amorphous InGaZnO<sub>4</sub>, Ga atom (bonded to 4 O; 3.43 Å from the defect) at an O vacancy holding two H (charge 0; as two H on metals; the missing O was bonded to 1 In, 1 Ga and 1 Zn; nearest metals Ga at 1.8 Å, Zn at 2.2 Å, In at 2.3 Å, Zn at 2.8 Å and Ga at 3.6 Å) / r²SCAN (remark: not checked against measurements; a learned potential made the glass; includes a lasting rearrangement of the glass; with the core hole its sign may differ) / initial-state Ga 1s binding-energy shift (relative to its element's mean in the defect-free film): -0.30 eV / initial-state Ga 1s binding-energy shift (relative to the same atom without the defect): 0.17 eV